LDA gives Nb5C4N (R-3m) an average DOS within approximately ±0.2 eV of the Fermi level of 0.396 states/eV per atom. r²SCAN gives trigonal CoMgK2H6 (P-3m1) (under 7.5 GPa pressure) an average DOS within approximately ±0.2 eV of the Fermi level of 0.287 states/eV per atom. r²SCAN predicts that A15 PtV3 (under 1.5 GPa pressure) has an average DOS within approximately ±0.2 eV of the Fermi level of 1.366 states/eV per atom. GAM gives HfTiTe4 (P2/m) an average DOS within approximately ±0.2 eV of the Fermi level of 0.410 states/eV per atom. rev-vdW-DF2 gives monoclinic ZrPtSe3Te (Pm) (uniaxial [001] strain of +1.5%, laterally clamped) an average DOS within approximately ±0.2 eV of the Fermi level of 0.227 states/eV per atom, a total energy per atom referenced to zero strain of 1.597 meV/atom and a uniaxial stress (+ tensile, − compressive) of 1.441 GPa. SCAN+rVV10 predicts that trigonal VW2S5Te (P3m1) has an average DOS within approximately ±0.2 eV of the Fermi level of 0.155 states/eV per atom, a spin polarization near the Fermi level of -62.97 % and a largest local spin magnetic moment μ_spin of 0.974 μ_B. v2-sregTM gives Hf2VS2Se4 (P-3m1) (+0.8% uniaxial strain along [0001]) an average DOS within approximately ±0.2 eV of the Fermi level of 0.235 states/eV per atom, a spin polarization near the Fermi level of 80.29 % and a largest local spin magnetic moment μ_spin of 1.268 μ_B. WC predicts that tetragonal Ni2CoSi3 (P4/mmm) has an average DOS within approximately ±0.2 eV of the Fermi level of 0.438 states/eV per atom.